Relaxed structures from a DFT study of Ti at the coincidence interface of Rh(111) with TiN(001)

They can include metastable forms and reference structures, such as a clean host or a free molecule. Learned potentials proposed many of the starting structures, and made any amorphous part.

A periodic cell (N44Rh95Ti45), relaxed in r2SCAN with the first 38 atoms held:
184
Lattice="-2.6874 9.3093 0 -10.7495 0 0 0.4083 1.3822 21.9983" pbc="T T T"
N -6.881 10.196 18.382
Ti -6.222 1.343 18.542
N -8.317 1.757 18.542
N -1.761 2.547 18.546
Ti -3.831 2.932 18.534
N -5.904 3.469 18.491
Ti -7.936 3.831 18.547
N -10.029 4.297 18.529
N -3.457 5.067 18.523
Ti -5.543 5.539 18.524
N -7.606 6.022 18.494
N -11.761 6.814 18.474
N -5.158 7.612 18.507
Ti -7.256 8.15 18.543
N -9.307 8.539 18.509
Ti -4.852 9.744 18.547
Ti -10.439 2.173 18.62
Ti -1.404 4.754 18.635
Ti -9.648 6.369 18.592
Ti -3.11 7.27 18.577
Ti -11.348 8.917 18.623
N -2.752 9.334 18.558
Rh -2.211 2.111 20.636
Rh -3.568 4.478 20.612
Rh -7.611 6.613 20.608
Rh -4.902 6.829 20.635
Rh -8.946 8.991 20.632
Rh -7.676 2.021 20.659
Rh -6.253 4.283 20.658
Rh -3.489 9.085 20.696
Rh -4.891 2.052 20.825
Rh -9.053 4.38 20.77
Rh -6.227 9.084 20.819
Rh -2.175 6.724 20.885
Rh -10.283 2.064 21.022
Rh -0.878 4.394 21.004
Rh -10.323 6.718 20.964
Rh -11.631 9.037 21.001
Rh -6.693 4.53 0.9
Rh -8.052 6.852 0.94
Rh -8.052 2.211 0.953
Rh -5.348 2.223 0.962
Rh -2.689 2.226 1.024
Rh -9.368 4.549 1.047
Rh -4.021 4.577 0.958
Rh -5.344 6.897 0.974
Rh -9.407 9.178 0.951
Rh -6.692 9.211 0.988
Rh -10.701 6.892 1.121
Rh -2.66 6.868 1.099
Rh -12.042 9.213 1.149
Rh -4.018 9.193 1.052
Rh -10.697 2.221 1.154
Rh -1.306 4.543 1.152
Rh -5.367 3.767 3.136
Rh -6.707 6.085 3.147
Rh -6.69 1.446 3.154
Rh -4.036 1.435 3.171
Rh -1.351 1.444 3.212
Rh -8.024 3.765 3.193
Rh -2.697 3.765 3.216
Rh -9.362 6.098 3.247
Rh -4.037 6.096 3.193
Rh -8.053 8.416 3.18
Rh -5.374 8.422 3.188
Rh -2.66 8.42 3.25
Rh -9.35 1.442 3.288
Rh -10.698 3.763 3.28
Rh -12.057 6.081 3.255
Rh -10.702 8.431 3.282
Rh -2.677 0.648 5.368
Rh -10.71 0.657 5.422
Rh -5.391 0.656 5.396
Rh -6.72 2.979 5.417
Rh -4.041 2.972 5.364
Rh -1.318 2.986 5.388
Rh -5.383 5.313 5.359
Rh -2.667 5.31 5.372
Rh -6.736 7.643 5.38
Rh -4.01 7.635 5.371
Rh -8.039 0.66 5.511
Rh -9.37 2.986 5.475
Rh -10.714 5.327 5.466
Rh -8.054 5.313 5.452
Rh -9.393 7.649 5.506
Rh -12.054 7.66 5.45
Rh -2.67 2.201 7.503
Rh -4.038 4.521 7.495
Rh -1.344 4.552 7.546
Rh -5.378 6.871 7.501
Rh -2.672 6.853 7.528
Rh -6.729 9.195 7.537
Rh -4.006 9.162 7.52
Rh -10.731 2.192 7.571
Rh -5.384 2.201 7.568
Rh -6.704 4.545 7.599
Rh -8.027 2.215 7.74
Rh -9.361 4.53 7.718
Rh -10.747 6.906 7.712
Rh -8.063 6.858 7.694
Ti -12.076 9.201 7.694
Rh -9.381 9.19 7.788
Rh -3.991 1.431 9.692
Rh -1.337 1.405 9.742
Rh -2.686 3.745 9.707
Rh -5.323 3.751 9.728
Rh -4.046 6.065 9.69
Rh -5.366 8.395 9.686
Rh -9.481 1.419 9.815
Rh -10.826 3.731 9.755
Rh -6.656 6.059 9.781
Rh -1.418 6.051 9.774
Rh -2.721 8.383 9.768
Rh -10.822 8.433 10.014
Rh -7.966 8.362 10.02
Rh -6.676 1.4 10.075
Rh -8.078 3.749 10.091
Rh -9.457 6.094 10.089
Ti -1.73 2.638 12.015
Ti -3.434 5.087 11.971
Ti -5.112 7.582 12.017
Ti -4.126 0.844 12.075
Ti -8.361 1.754 12.143
Ti -5.872 3.423 12.1
Ti -10.072 4.269 12.109
Ti -7.604 5.973 12.121
Ti -11.803 6.848 12.105
Ti -2.739 9.449 12.113
N -6.267 1.331 12.191
N -7.968 3.856 12.21
N -9.678 6.375 12.201
N -7.247 8.085 12.172
Ti -9.328 8.539 12.184
N -11.373 8.912 12.179
N -10.412 2.184 12.309
N -3.802 3.004 12.303
N -1.379 4.708 12.331
N -5.51 5.526 12.293
N -3.085 7.239 12.3
N -4.782 9.785 12.28
N -6.867 10.199 14.245
Ti -6.262 1.331 14.296
N -8.339 1.74 14.28
Ti -10.424 2.176 14.337
N -1.737 2.586 14.309
Ti -3.796 3.005 14.286
N -5.891 3.431 14.27
Ti -7.975 3.86 14.313
N -10.052 4.284 14.289
Ti -1.381 4.721 14.308
N -3.446 5.121 14.311
Ti -5.517 5.544 14.293
N -7.606 5.972 14.265
Ti -9.688 6.379 14.302
N -11.761 6.821 14.279
Ti -3.091 7.241 14.296
N -5.159 7.66 14.269
Ti -7.231 8.084 14.287
N -9.317 8.511 14.265
Ti -11.403 8.924 14.319
N -2.715 9.358 14.287
Ti -4.779 9.771 14.289
N -6.265 1.327 16.416
Ti -8.344 1.737 16.41
Ti -1.739 2.583 16.443
N -3.816 3.005 16.435
Ti -5.896 3.451 16.387
N -7.973 3.862 16.434
Ti -10.049 4.277 16.439
Ti -3.441 5.107 16.447
N -5.525 5.545 16.436
Ti -7.611 6.003 16.392
N -9.681 6.402 16.436
Ti -11.759 6.819 16.434
Ti -5.157 7.638 16.405
N -7.238 8.09 16.416
Ti -9.32 8.528 16.377
Ti -2.719 9.355 16.428
N -4.793 9.768 16.439
Ti -6.864 10.189 16.36
N -10.415 2.161 16.481
N -1.373 4.691 16.479
N -3.085 7.231 16.459
N -11.395 8.939 16.455

A periodic cell (N44Rh95Ti45), relaxed in r2SCAN with the first 38 atoms held:
184
Lattice="-2.6874 9.3093 0 -10.7495 0 0 0.4083 1.3822 21.9983" pbc="T T T"
N -6.881 10.196 18.382
Ti -6.222 1.343 18.542
N -8.317 1.757 18.542
N -1.761 2.547 18.546
Ti -3.831 2.932 18.534
N -5.904 3.469 18.491
Ti -7.936 3.831 18.547
N -10.029 4.297 18.529
N -3.457 5.067 18.523
Ti -5.543 5.539 18.524
N -7.606 6.022 18.494
N -11.761 6.814 18.474
N -5.158 7.612 18.507
Ti -7.256 8.15 18.543
N -9.307 8.539 18.509
Ti -4.852 9.744 18.547
Ti -10.439 2.173 18.62
Ti -1.404 4.754 18.635
Ti -9.648 6.369 18.592
Ti -3.11 7.27 18.577
Ti -11.348 8.917 18.623
N -2.752 9.334 18.558
Rh -2.211 2.111 20.636
Rh -3.568 4.478 20.612
Rh -7.611 6.613 20.608
Rh -4.902 6.829 20.635
Rh -8.946 8.991 20.632
Rh -7.676 2.021 20.659
Rh -6.253 4.283 20.658
Rh -3.489 9.085 20.696
Rh -4.891 2.052 20.825
Rh -9.053 4.38 20.77
Rh -6.227 9.084 20.819
Rh -2.175 6.724 20.885
Rh -10.283 2.064 21.022
Rh -0.878 4.394 21.004
Rh -10.323 6.718 20.964
Rh -11.631 9.037 21.001
Rh -6.686 4.532 0.898
Rh -8.044 6.856 0.946
Rh -9.401 9.184 0.949
Rh -8.046 2.215 0.959
Rh -5.342 2.227 0.961
Rh -2.684 2.232 1.025
Rh -9.365 4.554 1.04
Rh -4.015 4.581 0.959
Rh -5.34 6.9 0.972
Rh -6.689 9.218 0.985
Rh -10.696 6.891 1.117
Rh -2.655 6.867 1.102
Rh -12.035 9.217 1.143
Rh -4.017 9.201 1.053
Rh -10.699 2.227 1.157
Rh -1.301 4.545 1.152
Rh -5.363 3.772 3.138
Rh -6.691 1.442 3.18
Rh -4.03 1.441 3.175
Rh -1.328 1.445 3.234
Rh -8.014 3.759 3.167
Rh -2.689 3.772 3.218
Rh -9.348 6.102 3.246
Rh -6.702 6.09 3.153
Rh -4.034 6.1 3.194
Rh -8.044 8.419 3.177
Rh -5.363 8.432 3.17
Rh -2.658 8.425 3.242
Rh -9.349 1.453 3.28
Rh -10.688 3.783 3.281
Rh -12.045 6.103 3.272
Rh -10.702 8.44 3.259
Rh -10.711 0.662 5.408
Rh -5.379 0.653 5.405
Rh -2.683 0.657 5.366
Rh -6.713 2.987 5.424
Rh -4.039 2.989 5.369
Rh -1.307 2.996 5.384
Rh -5.386 5.325 5.365
Rh -2.661 5.32 5.374
Rh -6.729 7.646 5.38
Rh -4.013 7.641 5.364
Rh -12.041 7.662 5.446
Rh -8.021 0.674 5.489
Rh -9.36 3.006 5.472
Rh -10.692 5.343 5.471
Rh -8.04 5.33 5.456
Rh -9.366 7.65 5.494
Rh -2.665 2.231 7.505
Rh -1.322 4.536 7.542
Rh -4.021 4.558 7.496
Rh -5.378 6.892 7.496
Rh -2.665 6.855 7.53
Rh -6.734 9.193 7.548
Rh -4.015 9.184 7.516
Rh -10.745 2.199 7.566
Rh -5.363 2.187 7.577
Rh -6.7 4.544 7.598
Rh -12.063 9.201 7.623
Rh -8.02 2.257 7.727
Rh -9.343 4.586 7.734
Rh -10.707 6.888 7.712
Ti -8.046 6.854 7.749
Rh -9.362 9.172 7.775
Rh -1.33 1.423 9.742
Rh -3.973 1.454 9.705
Rh -5.304 3.766 9.725
Rh -2.675 3.761 9.714
Rh -4.038 6.085 9.692
Rh -5.363 8.408 9.686
Rh -9.457 1.431 9.784
Rh -10.812 3.731 9.759
Rh -6.655 6.075 9.78
Rh -1.414 6.055 9.768
Rh -2.717 8.398 9.757
Rh -7.974 8.402 9.991
Rh -10.822 8.458 10.034
Rh -6.653 1.428 10.07
Rh -8.065 3.772 10.091
Rh -9.48 6.095 10.073
Ti -1.732 2.635 12.012
Ti -3.435 5.088 11.971
Ti -5.114 7.581 12.01
Ti -4.128 0.844 12.09
Ti -8.37 1.753 12.117
Ti -5.874 3.421 12.101
Ti -10.074 4.267 12.109
Ti -7.609 5.969 12.125
Ti -11.8 6.849 12.092
Ti -2.745 9.444 12.077
N -6.271 1.327 12.187
N -7.973 3.854 12.209
N -9.674 6.375 12.213
N -7.254 8.085 12.175
Ti -9.332 8.522 12.179
N -11.381 8.917 12.178
N -10.423 2.185 12.319
N -3.806 3.003 12.303
N -1.382 4.706 12.333
N -5.515 5.527 12.291
N -3.083 7.232 12.302
N -4.784 9.779 12.281
N -6.868 10.198 14.244
Ti -6.268 1.328 14.292
N -8.341 1.739 14.275
Ti -10.425 2.172 14.333
N -1.739 2.585 14.311
Ti -3.797 3.003 14.286
N -5.893 3.43 14.268
Ti -7.977 3.857 14.312
N -10.054 4.283 14.291
Ti -1.381 4.722 14.307
N -3.448 5.119 14.311
Ti -5.515 5.543 14.292
N -7.606 5.97 14.266
Ti -9.69 6.382 14.308
N -11.761 6.821 14.279
Ti -3.092 7.244 14.294
N -5.16 7.658 14.269
Ti -7.232 8.081 14.288
N -9.32 8.51 14.266
Ti -11.406 8.925 14.316
N -2.716 9.357 14.286
Ti -4.778 9.768 14.289
N -6.267 1.327 16.415
Ti -8.345 1.736 16.412
Ti -1.739 2.582 16.444
N -3.817 3.005 16.435
Ti -5.898 3.449 16.386
N -7.974 3.861 16.433
Ti -10.05 4.276 16.439
Ti -3.442 5.106 16.446
N -5.526 5.545 16.435
Ti -7.611 6.003 16.392
N -9.682 6.401 16.438
Ti -11.76 6.819 16.436
Ti -5.157 7.637 16.405
N -7.239 8.09 16.417
Ti -9.319 8.528 16.378
Ti -2.721 9.356 16.433
N -4.793 9.767 16.439
Ti -6.867 10.187 16.358
N -10.416 2.16 16.482
N -1.374 4.691 16.479
N -3.085 7.231 16.458
N -11.396 8.939 16.452

A periodic cell (N44Rh95Ti45), relaxed in r2SCAN with the first 38 atoms held:
184
Lattice="-2.6874 9.3093 0 -10.7495 0 0 0.4083 1.3822 21.9983" pbc="T T T"
N -6.881 10.196 18.382
Ti -6.222 1.343 18.542
N -8.317 1.757 18.542
N -1.761 2.547 18.546
Ti -3.831 2.932 18.534
N -5.904 3.469 18.491
Ti -7.936 3.831 18.547
N -10.029 4.297 18.529
N -3.457 5.067 18.523
Ti -5.543 5.539 18.524
N -7.606 6.022 18.494
N -11.761 6.814 18.474
N -5.158 7.612 18.507
Ti -7.256 8.15 18.543
N -9.307 8.539 18.509
Ti -4.852 9.744 18.547
Ti -10.439 2.173 18.62
Ti -1.404 4.754 18.635
Ti -9.648 6.369 18.592
Ti -3.11 7.27 18.577
Ti -11.348 8.917 18.623
N -2.752 9.334 18.558
Rh -2.211 2.111 20.636
Rh -3.568 4.478 20.612
Rh -7.611 6.613 20.608
Rh -4.902 6.829 20.635
Rh -8.946 8.991 20.632
Rh -7.676 2.021 20.659
Rh -6.253 4.283 20.658
Rh -3.489 9.085 20.696
Rh -4.891 2.052 20.825
Rh -9.053 4.38 20.77
Rh -6.227 9.084 20.819
Rh -2.175 6.724 20.885
Rh -10.283 2.064 21.022
Rh -0.878 4.394 21.004
Rh -10.323 6.718 20.964
Rh -11.631 9.037 21.001
Rh -6.686 4.534 0.898
Rh -8.043 6.853 0.939
Rh -8.048 2.217 0.957
Rh -5.34 2.228 0.962
Rh -2.68 2.232 1.026
Rh -9.364 4.554 1.045
Rh -4.012 4.583 0.955
Rh -5.339 6.902 0.981
Rh -9.399 9.187 0.958
Rh -6.681 9.218 0.986
Rh -10.695 6.893 1.12
Rh -2.656 6.868 1.101
Rh -12.035 9.219 1.144
Rh -4.015 9.2 1.054
Rh -10.697 2.227 1.158
Rh -1.302 4.545 1.153
Rh -5.358 3.76 3.117
Rh -6.687 1.447 3.179
Rh -4.024 1.437 3.177
Rh -1.327 1.438 3.239
Rh -8.011 3.778 3.19
Rh -2.688 3.773 3.221
Rh -9.346 6.108 3.247
Rh -6.695 6.095 3.155
Rh -4.032 6.099 3.196
Rh -8.049 8.429 3.157
Rh -5.369 8.421 3.193
Rh -2.643 8.434 3.224
Rh -9.338 1.456 3.282
Rh -10.688 3.78 3.279
Rh -12.049 6.105 3.271
Rh -10.689 8.434 3.277
Rh -2.675 0.648 5.371
Rh -10.709 0.67 5.408
Rh -5.367 0.662 5.414
Rh -6.701 2.988 5.419
Rh -4.033 2.99 5.373
Rh -1.31 2.995 5.388
Rh -8.028 5.324 5.449
Rh -5.371 5.326 5.37
Rh -2.662 5.322 5.375
Rh -6.704 7.637 5.416
Rh -4.017 7.63 5.382
Rh -12.045 7.664 5.443
Rh -8.012 0.664 5.484
Rh -9.347 3.007 5.464
Rh -10.696 5.343 5.467
Rh -9.361 7.652 5.497
Rh -2.65 2.198 7.507
Rh -1.323 4.542 7.54
Rh -4.015 4.575 7.501
Rh -2.665 6.861 7.527
Rh -4.012 9.18 7.513
Rh -10.71 2.246 7.566
Rh -5.372 2.238 7.582
Rh -6.689 4.541 7.606
Ti -5.366 6.9 7.553
Rh -12.067 9.212 7.617
Rh -6.706 9.205 7.556
Rh -8.011 2.207 7.728
Rh -9.35 4.563 7.718
Rh -10.713 6.9 7.711
Rh -8.027 6.855 7.694
Rh -9.353 9.189 7.776
Rh -1.311 1.432 9.739
Rh -3.964 1.463 9.702
Rh -5.287 3.783 9.74
Rh -2.659 3.759 9.712
Rh -4.014 6.102 9.698
Rh -5.328 8.418 9.69
Rh -9.452 1.43 9.79
Rh -10.797 3.748 9.755
Rh -12.134 6.056 9.767
Rh -6.625 6.067 9.791
Rh -2.705 8.401 9.752
Rh -7.92 8.37 10.021
Rh -10.813 8.453 10.028
Rh -6.638 1.419 10.071
Rh -8.053 3.757 10.084
Rh -9.433 6.11 10.096
Ti -1.737 2.627 12.005
Ti -3.442 5.069 11.988
Ti -4.139 0.844 12.087
Ti -8.374 1.752 12.111
Ti -5.881 3.423 12.103
Ti -10.078 4.268 12.101
Ti -11.81 6.847 12.099
Ti -5.117 7.567 12.08
Ti -2.752 9.44 12.068
N -6.276 1.327 12.188
N -7.976 3.853 12.207
Ti -7.61 5.968 12.156
N -9.682 6.372 12.205
N -7.258 8.085 12.169
Ti -9.334 8.527 12.163
N -11.386 8.916 12.177
N -10.428 2.182 12.319
N -3.81 2.996 12.309
N -1.383 4.7 12.333
N -5.525 5.525 12.286
N -3.089 7.221 12.296
N -4.794 9.777 12.277
N -6.872 10.196 14.244
Ti -6.274 1.328 14.294
N -8.345 1.737 14.274
Ti -10.428 2.168 14.331
N -1.742 2.581 14.311
Ti -3.801 2.995 14.289
N -5.898 3.426 14.269
Ti -7.984 3.85 14.314
N -10.057 4.28 14.291
Ti -1.383 4.714 14.307
N -3.45 5.114 14.306
Ti -5.519 5.535 14.303
N -7.613 5.968 14.266
Ti -9.698 6.38 14.304
N -11.764 6.817 14.277
Ti -3.089 7.24 14.299
N -5.163 7.656 14.266
Ti -7.243 8.087 14.288
N -9.325 8.509 14.261
Ti -11.408 8.926 14.313
N -2.72 9.354 14.284
Ti -4.779 9.768 14.287
N -6.269 1.325 16.415
Ti -8.348 1.734 16.413
Ti -1.74 2.58 16.445
N -3.818 3.003 16.436
Ti -5.901 3.448 16.387
N -7.977 3.859 16.433
Ti -10.052 4.274 16.441
Ti -3.444 5.103 16.445
N -5.528 5.542 16.436
Ti -7.614 6.002 16.387
N -9.685 6.401 16.435
Ti -11.762 6.818 16.434
Ti -5.159 7.636 16.396
N -7.242 8.089 16.416
Ti -9.323 8.527 16.379
Ti -2.722 9.353 16.433
N -4.795 9.766 16.438
Ti -6.869 10.186 16.359
N -10.417 2.158 16.482
N -1.375 4.689 16.479
N -3.086 7.229 16.458
N -11.398 8.938 16.451

A periodic cell (N44Rh95Ti45), relaxed in r2SCAN with the first 38 atoms held:
184
Lattice="-2.6874 9.3093 0 -10.7495 0 0 0.4083 1.3822 21.9983" pbc="T T T"
N -6.881 10.196 18.382
Ti -6.222 1.343 18.542
N -8.317 1.757 18.542
N -1.761 2.547 18.546
Ti -3.831 2.932 18.534
N -5.904 3.469 18.491
Ti -7.936 3.831 18.547
N -10.029 4.297 18.529
N -3.457 5.067 18.523
Ti -5.543 5.539 18.524
N -7.606 6.022 18.494
N -11.761 6.814 18.474
N -5.158 7.612 18.507
Ti -7.256 8.15 18.543
N -9.307 8.539 18.509
Ti -4.852 9.744 18.547
Ti -10.439 2.173 18.62
Ti -1.404 4.754 18.635
Ti -9.648 6.369 18.592
Ti -3.11 7.27 18.577
Ti -11.348 8.917 18.623
N -2.752 9.334 18.558
Rh -2.211 2.111 20.636
Rh -3.568 4.478 20.612
Rh -7.611 6.613 20.608
Rh -4.902 6.829 20.635
Rh -8.946 8.991 20.632
Rh -7.676 2.021 20.659
Rh -6.253 4.283 20.658
Rh -3.489 9.085 20.696
Rh -4.891 2.052 20.825
Rh -9.053 4.38 20.77
Rh -6.227 9.084 20.819
Rh -2.175 6.724 20.885
Rh -10.283 2.064 21.022
Rh -0.878 4.394 21.004
Rh -10.323 6.718 20.964
Rh -11.631 9.037 21.001
Rh -6.687 4.527 0.901
Rh -8.044 6.848 0.938
Rh -8.043 2.21 0.959
Rh -5.342 2.223 0.961
Rh -2.683 2.226 1.021
Rh -9.361 4.548 1.043
Rh -4.014 4.576 0.958
Rh -5.338 6.895 0.973
Rh -9.399 9.179 0.953
Rh -6.685 9.213 0.988
Rh -1.299 4.54 1.149
Rh -10.694 6.888 1.122
Rh -2.653 6.861 1.099
Rh -12.031 9.212 1.141
Rh -4.013 9.193 1.056
Rh -10.694 2.22 1.155
Rh -5.358 3.764 3.136
Rh -6.699 6.082 3.15
Rh -6.685 1.435 3.182
Rh -4.023 1.437 3.171
Rh -1.329 1.432 3.231
Rh -8.015 3.766 3.195
Rh -2.684 3.766 3.216
Rh -9.35 6.096 3.247
Rh -4.026 6.093 3.195
Rh -8.031 8.417 3.158
Rh -5.37 8.415 3.186
Rh -2.666 8.424 3.226
Rh -9.338 1.436 3.28
Rh -10.689 3.754 3.261
Rh -12.043 6.095 3.268
Rh -10.687 8.42 3.279
Rh -5.375 0.65 5.403
Rh -2.674 0.635 5.367
Rh -10.703 0.659 5.41
Rh -6.709 2.977 5.429
Rh -4.027 2.98 5.364
Rh -1.308 2.982 5.38
Rh -5.379 5.312 5.366
Rh -2.651 5.309 5.375
Rh -12.035 7.642 5.449
Rh -6.726 7.637 5.38
Rh -3.997 7.627 5.367
Rh -8.017 0.649 5.491
Rh -9.358 2.991 5.467
Rh -10.699 5.326 5.458
Rh -8.045 5.315 5.459
Rh -9.378 7.633 5.51
Rh -2.671 2.183 7.499
Rh -4.01 4.537 7.497
Rh -1.31 4.531 7.537
Rh -2.647 6.832 7.528
Rh -5.358 6.87 7.504
Rh -6.717 9.19 7.545
Rh -3.994 9.167 7.517
Rh -10.734 2.229 7.566
Rh -5.35 2.218 7.573
Rh -6.709 4.521 7.614
Rh -12.055 9.173 7.622
Rh -7.993 2.19 7.729
Rh -9.376 4.572 7.716
Ti -10.706 6.887 7.748
Rh -8.041 6.854 7.708
Rh -9.374 9.164 7.783
Rh -3.967 1.432 9.698
Rh -1.312 1.414 9.733
Rh -2.662 3.74 9.711
Rh -5.289 3.758 9.732
Rh -4.013 6.066 9.697
Rh -5.333 8.395 9.681
Rh -9.45 1.418 9.787
Rh -10.8 3.731 9.764
Rh -12.119 6.046 9.774
Rh -6.623 6.052 9.799
Rh -2.688 8.375 9.767
Rh -7.943 8.361 10.025
Rh -10.792 8.464 9.998
Rh -6.641 1.41 10.08
Rh -8.047 3.741 10.085
Rh -9.405 6.085 10.061
Ti -1.736 2.63 12.007
Ti -3.443 5.079 11.971
Ti -5.11 7.585 12.017
Ti -4.137 0.847 12.078
Ti -8.375 1.754 12.125
Ti -5.88 3.425 12.108
Ti -10.079 4.278 12.101
Ti -7.603 5.981 12.133
Ti -11.804 6.866 12.113
Ti -2.741 9.449 12.073
N -6.274 1.332 12.193
N -7.977 3.859 12.206
N -9.681 6.376 12.197
N -7.252 8.089 12.169
Ti -9.339 8.533 12.171
N -11.387 8.925 12.209
N -10.426 2.188 12.321
N -3.81 3.001 12.306
N -1.391 4.714 12.329
N -5.515 5.528 12.288
N -3.084 7.236 12.297
N -4.786 9.784 12.285
N -6.871 10.2 14.245
Ti -6.269 1.33 14.295
N -8.344 1.743 14.279
Ti -10.429 2.176 14.334
N -1.742 2.587 14.31
Ti -3.799 3.004 14.287
N -5.897 3.432 14.269
Ti -7.983 3.86 14.311
N -10.058 4.286 14.29
Ti -1.383 4.721 14.305
N -3.45 5.121 14.311
Ti -5.52 5.546 14.294
N -7.609 5.974 14.265
Ti -9.693 6.383 14.306
N -11.764 6.822 14.279
Ti -3.093 7.245 14.298
N -5.162 7.661 14.268
Ti -7.235 8.088 14.288
N -9.322 8.512 14.266
Ti -11.407 8.929 14.321
N -2.72 9.359 14.291
Ti -4.781 9.771 14.287
N -6.268 1.327 16.416
Ti -8.346 1.737 16.413
Ti -1.74 2.583 16.445
N -3.818 3.005 16.436
Ti -5.899 3.451 16.386
N -7.976 3.862 16.433
Ti -10.051 4.279 16.439
Ti -3.443 5.107 16.445
N -5.527 5.546 16.435
Ti -7.614 6.004 16.389
N -9.683 6.402 16.438
Ti -11.761 6.82 16.433
Ti -5.158 7.638 16.404
N -7.24 8.091 16.416
Ti -9.321 8.528 16.381
Ti -2.722 9.356 16.436
N -4.794 9.768 16.439
Ti -6.868 10.189 16.36
N -10.417 2.161 16.483
N -1.375 4.692 16.478
N -3.087 7.231 16.459
N -11.398 8.941 16.457

A periodic cell (N44Rh95Ti45), relaxed in r2SCAN with the first 38 atoms held:
184
Lattice="-2.6874 9.3093 0 -10.7495 0 0 0.4083 1.3822 21.9983" pbc="T T T"
N -6.881 10.196 18.382
Ti -6.222 1.343 18.542
N -8.317 1.757 18.542
N -1.761 2.547 18.546
Ti -3.831 2.932 18.534
N -5.904 3.469 18.491
Ti -7.936 3.831 18.547
N -10.029 4.297 18.529
N -3.457 5.067 18.523
Ti -5.543 5.539 18.524
N -7.606 6.022 18.494
N -11.761 6.814 18.474
N -5.158 7.612 18.507
Ti -7.256 8.15 18.543
N -9.307 8.539 18.509
Ti -4.852 9.744 18.547
Ti -10.439 2.173 18.62
Ti -1.404 4.754 18.635
Ti -9.648 6.369 18.592
Ti -3.11 7.27 18.577
Ti -11.348 8.917 18.623
N -2.752 9.334 18.558
Rh -2.211 2.111 20.636
Rh -3.568 4.478 20.612
Rh -7.611 6.613 20.608
Rh -4.902 6.829 20.635
Rh -8.946 8.991 20.632
Rh -7.676 2.021 20.659
Rh -6.253 4.283 20.658
Rh -3.489 9.085 20.696
Rh -4.891 2.052 20.825
Rh -9.053 4.38 20.77
Rh -6.227 9.084 20.819
Rh -2.175 6.724 20.885
Rh -10.283 2.064 21.022
Rh -0.878 4.394 21.004
Rh -10.323 6.718 20.964
Rh -11.631 9.037 21.001
Rh -6.688 4.528 0.897
Rh -8.047 6.855 0.941
Rh -8.05 2.214 0.958
Rh -5.344 2.228 0.958
Rh -2.683 2.229 1.021
Rh -9.367 4.55 1.046
Rh -4.016 4.579 0.965
Rh -5.336 6.9 0.972
Rh -9.405 9.183 0.954
Rh -6.689 9.216 0.989
Rh -10.7 6.893 1.124
Rh -2.659 6.87 1.101
Rh -12.041 9.219 1.147
Rh -4.014 9.2 1.057
Rh -10.701 2.223 1.16
Rh -1.303 4.541 1.151
Rh -5.361 3.772 3.14
Rh -6.71 6.093 3.123
Rh -6.689 1.446 3.176
Rh -4.029 1.426 3.153
Rh -1.335 1.44 3.24
Rh -8.016 3.775 3.193
Rh -2.692 3.769 3.218
Rh -12.038 6.111 3.249
Rh -9.353 6.101 3.247
Rh -4.033 6.092 3.198
Rh -8.044 8.418 3.181
Rh -5.372 8.415 3.192
Rh -9.345 1.452 3.284
Rh -10.699 3.778 3.283
Rh -10.693 8.435 3.279
Rh -2.658 8.418 3.253
Rh -10.717 0.667 5.415
Rh -5.376 0.659 5.399
Rh -2.686 0.653 5.374
Rh -6.709 2.987 5.421
Rh -4.037 2.995 5.373
Rh -1.321 2.995 5.39
Rh -8.039 5.319 5.445
Rh -5.372 5.306 5.384
Rh -2.68 5.301 5.389
Rh -6.723 7.644 5.388
Rh -4.012 7.627 5.37
Rh -12.05 7.656 5.45
Rh -8.017 0.668 5.489
Rh -9.364 3.006 5.474
Rh -10.711 5.335 5.466
Rh -9.375 7.642 5.497
Rh -2.678 2.227 7.508
Rh -1.337 4.537 7.542
Ti -4.015 4.556 7.537
Rh -2.681 6.846 7.529
Rh -5.362 6.873 7.511
Rh -4.002 9.164 7.524
Rh -10.741 2.218 7.568
Rh -5.364 2.218 7.567
Rh -6.701 4.52 7.598
Rh -12.061 9.224 7.629
Rh -6.734 9.225 7.55
Rh -8.01 2.222 7.737
Rh -9.365 4.562 7.729
Rh -10.728 6.893 7.707
Rh -8.038 6.858 7.684
Rh -9.379 9.169 7.783
Rh -1.329 1.422 9.743
Rh -3.983 1.462 9.706
Rh -5.311 3.765 9.733
Rh -2.677 3.759 9.716
Rh -4.03 6.081 9.699
Rh -5.353 8.421 9.69
Rh -9.465 1.433 9.798
Rh -10.811 3.734 9.763
Rh -6.635 6.054 9.782
Rh -1.412 6.051 9.764
Rh -2.714 8.394 9.77
Rh -7.953 8.369 10.009
Rh -10.83 8.453 10.037
Rh -6.659 1.409 10.072
Rh -8.067 3.751 10.091
Rh -9.451 6.1 10.089
Ti -1.73 2.623 12.033
Ti -3.436 5.078 12.018
Ti -5.118 7.586 12.027
Ti -4.132 0.843 12.074
Ti -8.368 1.754 12.119
Ti -5.872 3.422 12.128
Ti -10.076 4.266 12.109
Ti -7.602 5.969 12.119
Ti -11.801 6.844 12.088
Ti -2.744 9.442 12.083
N -6.269 1.329 12.189
N -7.969 3.855 12.209
N -9.678 6.37 12.2
N -7.251 8.083 12.168
Ti -9.331 8.531 12.166
N -11.381 8.916 12.178
N -10.419 2.18 12.317
N -3.802 2.998 12.307
N -1.379 4.698 12.329
N -5.514 5.527 12.293
N -3.089 7.235 12.291
N -4.786 9.779 12.285
N -6.87 10.195 14.245
Ti -6.268 1.324 14.294
N -8.341 1.737 14.277
Ti -10.421 2.169 14.336
N -1.737 2.581 14.308
Ti -3.799 2.998 14.292
N -5.894 3.428 14.267
Ti -7.98 3.856 14.312
N -10.053 4.281 14.29
Ti -1.38 4.719 14.31
N -3.448 5.118 14.305
Ti -5.52 5.545 14.296
N -7.608 5.97 14.265
Ti -9.69 6.38 14.301
N -11.762 6.819 14.274
Ti -3.089 7.242 14.294
N -5.161 7.658 14.267
Ti -7.236 8.084 14.287
N -9.32 8.509 14.261
Ti -11.404 8.922 14.315
N -2.716 9.355 14.286
Ti -4.78 9.766 14.29
N -6.267 1.325 16.415
Ti -8.345 1.734 16.412
Ti -1.739 2.58 16.442
N -3.816 3.003 16.437
Ti -5.898 3.449 16.383
N -7.975 3.861 16.433
Ti -10.05 4.277 16.439
Ti -3.442 5.107 16.441
N -5.527 5.545 16.436
Ti -7.613 6.002 16.392
N -9.683 6.401 16.434
Ti -11.76 6.818 16.434
Ti -5.158 7.636 16.403
N -7.239 8.089 16.416
Ti -9.32 8.526 16.378
Ti -2.72 9.353 16.432
N -4.794 9.766 16.439
Ti -6.867 10.187 16.361
N -10.416 2.159 16.482
N -1.373 4.691 16.478
N -3.085 7.23 16.456
N -11.396 8.938 16.451
